{"compound": "Al3Co6Ga5", "space_group": "Pm, no. 6", "method": "HSE", "theoretical band gap [eV]": 0.00}